r2SCAN+U gives trigonal CrO<sub>6</sub>ScTe in P-31c, #163 an rms atomic displacement of scandium per Cartesian direction at 298 K of 0.064 Å, an rms atomic displacement of chromium per Cartesian direction at 298 K of 0.056 Å, an rms atomic displacement of tellurium per Cartesian direction at 298 K of 0.050 Å and an rms atomic displacement of oxygen per Cartesian direction at 298 K of 0.069 Å.
r2SCAN+rVV10 gives tetragonal cesium cadmium arsenide CsCd<sub>4</sub>As<sub>3</sub> in P4/mmm, #123 a Cs c-axis RMS displacement at 298 K of 0.154 Å, an rms displacement of Cs perpendicular to c at 298 K of 0.164 Å, a Cd c-axis RMS displacement at 298 K of 0.159 Å, an rms displacement of Cd perpendicular to c at 298 K of 0.122 Å, an As c-axis RMS displacement at 298 K of 0.123 Å and an rms displacement of As perpendicular to c at 298 K of 0.124 Å.
HSE06 with spin–orbit coupling gives monoclinic Ba<sub>5</sub>Cd<sub>2</sub>O<sub>2</sub>Sb<sub>4</sub> in C2/m, #12 a smallest principal value of intrinsic σ/τ at 300 K of 0.00043 ×10¹⁸ per Ω m s, a smallest principal value of intrinsic σ/τ at 600 K of 0.042 ×10¹⁸ per Ω m s and a smallest principal value of intrinsic σ/τ at 900 K of 0.20 ×10¹⁸ per Ω m s.
r2SCAN+U predicts that Na3FeO3 in P21/c has an rms displacement of O along the a axis at 298 K of 0.101 Å, a r.m.s. amplitude of vibration of oxygen parallel to the b axis at 298 K of 0.105 Å and an O c-axis RMS displacement at 298 K of 0.098 Å.
hybrid DFT (HSE06) gives orthorhombic potassium palladium arsenide K<sub>2</sub>PdAs<sub>2</sub> in Cmcm, #63 a high-frequency dielectric constant ε<sub>∞</sub> of 7.13, a refractive index n of 2.67, an optical birefringence of 0.581, a reflectivity below the band gap of 0.207 and a high-frequency polarizability α<sub>∞</sub> of 22.0 Å³ per formula unit.
r2SCAN+rVV10 gives orthorhombic zirconium tin selenide ZrSnSe<sub>4</sub> in Imm2, #44 (for T = 300 K) a lattice thermal conductivity along the a axis of 5.3 W/m·K, a κ<sub>L</sub>,b of 3.1 W/m·K and a κ<sub>L</sub> along c of 0.87 W/m·K.
r2SCAN+U gives tetragonal barium zirconium vanadium oxide Ba<sub>2</sub>ZrVO<sub>6</sub> in I4/mmm, #139 a Ba c-axis RMS displacement at 298 K of 0.074 Å, an rms displacement of Ba perpendicular to c at 298 K of 0.072 Å, a Zr c-axis RMS displacement at 298 K of 0.062 Å, an rms displacement of Zr perpendicular to c at 298 K of 0.055 Å, a V c-axis RMS displacement at 298 K of 0.058 Å and an rms displacement of V perpendicular to c at 298 K of 0.060 Å.
r2SCAN with spin–orbit coupling gives electrons in Cu2HgGeSe2S2 in Fmm2 (remark: The undoped crystal's own electrons and holes change the coefficient by 10 μV/K or more up to 10¹⁸ per cm³ at 600 K and up to 10¹⁹ at 900 K, and the second set's often at heavier doping and lower temperature too. Those values hang on the gap, and on giving electrons and holes the same relaxation time. r2SCAN usually makes a gap too narrow. HSE06 gives these bands a gap of 0.81 eV) a thermopower at 300 K for a doping level of 1e+18 cm⁻³ of -191 μV K⁻¹, a thermopower at 300 K for a doping level of 1e+19 cm⁻³ of -70 μV K⁻¹ and a thermopower at 300 K for a doping level of 1e+20 cm⁻³ of -51 μV K⁻¹.
r2SCAN with spin–orbit coupling predicts that electron transport in monoclinic bismuth indium sulfide BiInS<sub>3</sub> in P2<sub>1</sub>/m, #11 (remark: The undoped crystal's own electrons and holes change the coefficient by 10 μV/K or more up to 10¹⁸ per cm³ at 900 K, and the second set's often at heavier doping and lower temperature too. Those values hang on the gap, and on giving electrons and holes the same relaxation time. r2SCAN usually makes a gap too narrow. HSE06 gives these bands a gap of 1.39 eV) has a thermopower at 300 K for a doping level of 1e+18 cm⁻³ of -406 μV K⁻¹, a thermopower at 300 K for a doping level of 1e+19 cm⁻³ of -217 μV K⁻¹, a thermopower at 300 K for a doping level of 1e+20 cm⁻³ of -81 μV K⁻¹ and a thermopower at 300 K for a doping level of 1e+21 cm⁻³ of -18 μV K⁻¹.
DFT (r2SCAN) gives orthorhombic ClO<sub>4</sub>PbRe in Pmn2<sub>1</sub>, #31 a high-frequency edge of the phonon DOS of 1021 1/cm, a highest LO phonon frequency at Γ of 1007 1/cm, a mean vibrational frequency of 316 1/cm, a Debye characteristic temperature from the first moment of the phonon spectrum of 606 K, a maximum phonon gap width Δω<sub>max</sub> of 489 1/cm and a zero-point vibrational energy of 58.7 meV atom⁻¹.
r2SCAN with spin–orbit coupling gives trigonal ordered Mg<sub>0.125</sub>Cd<sub>0.875</sub>O in P3m1, #156 (remark: The undoped crystal's own electrons and holes change the coefficient by 10 μV/K or more up to 10¹⁹ per cm³ at 600 K and up to 10²⁰ at 900 K, and the second set's often at heavier doping and lower temperature too. Those values, of which some even have their sign reversed, hang on the gap, and on giving electrons and holes the same relaxation time. r2SCAN usually makes a gap too narrow. HSE06 gives these bands a gap of 1.45 eV) a σ<sub>a</sub>/τ (undoped, 300 K) of 0.00018 ×10¹⁸ per Ω m s, a σ<sub>a</sub>/τ (undoped, 600 K) of 0.060 ×10¹⁸ per Ω m s, a σ<sub>a</sub>/τ (undoped, 900 K) of 0.51 ×10¹⁸ per Ω m s, a σ<sub>c</sub>/τ (undoped, 300 K) of 0.00014 ×10¹⁸ per Ω m s, a σ<sub>c</sub>/τ (undoped, 600 K) of 0.051 ×10¹⁸ per Ω m s and a σ<sub>c</sub>/τ (undoped, 900 K) of 0.44 ×10¹⁸ per Ω m s.
DFT (r2SCAN) predicts that tetragonal BeGe<sub>2</sub>N<sub>4</sub>Zn in I-4, #82 has a Kurtz–Perry effective second-harmonic generation coefficient d<sub>KP</sub> of 3.93 pm/V, a max. d<sub>SHG</sub> (all polarizations parallel) of 5.37 pm/V and a Miller's rule coefficient Δ of 0.050 pm/V.